Task: estimate the rSCAN result for the (110) face of NbZrCN (space group P4/mmm) (film 4.6 angstroms in thickness).
Answer: density of states within about 0.2 eV of the Fermi energy 0.403 states/eV per atom

Q: What does PBE+D3(BJ) give for a sheet of 4Ha-NbSe2 (layer count 1)?
A: The density of states within about 0.2 eV of the Fermi energy is 0.886 states/eV per atom.

Q: What does DFT-r2SCAN give for a sheet of CdPtSb3 (space group I4mm) (2L)?
A: The density of states within about 0.2 eV of the Fermi energy is 0.455 states/eV per atom.

Task: estimate the DFT-PBE result for the (010) face of MoPt2-type Pt2V (space group Immm) (film 9.6 angstroms in thickness).
Answer: density of states within about 0.2 eV of the Fermi energy 1.202 states/eV per atom

Task: estimate the DFT-PBE result for the (100) surface of VTiGe2 (space group Immm) (5.3 Å film).
Answer: density of states within about 0.2 eV of the Fermi energy 1.085 states/eV per atom

Q: What does DFT (LDA) give for the (110) surface of PtNiSi (space group F-43m) (9.7 Å film)?
A: The density of states within about 0.2 eV of the Fermi energy is 0.429 states/eV per atom.

Task: estimate the DFT-PBEsol result for AgCa2Ge (space group Amm2).
Answer: density of states within about 0.2 eV of the Fermi energy 0.602 states/eV per atom and average Fermi velocity 3.783 10⁵ m/s

Task: estimate the RPBE result for the (110) surface of CaAl2C2 (space group P2/m) (7.5 Å film).
Answer: density of states within about 0.2 eV of the Fermi energy 0.285 states/eV per atom

Task: estimate the DFT (LDA) result for full-Heusler Ga2IrLi.
Answer: density of states within about 0.2 eV of the Fermi energy 0.390 states/eV per atom and average Fermi velocity 8.128 10⁵ m/s

Task: estimate the optB88-vdW result for a (11-20) film of LaLu (ca. 11 Å thick, outermost lanthanum exchanged for calcium).
Answer: density of states within about 0.2 eV of the Fermi energy 1.472 states/eV per atom

Task: estimate the DFT (LDA) result for the (001) face of S (space group Cmmm) (film 10.3 angstroms in thickness).
Answer: density of states within about 0.2 eV of the Fermi energy 0.381 states/eV per atom

Task: estimate the DFT-PBE result for the (001) face of MnP-type IrSi (space group Pnma) (film 12.5 angstroms in thickness).
Answer: density of states within about 0.2 eV of the Fermi energy 0.463 states/eV per atom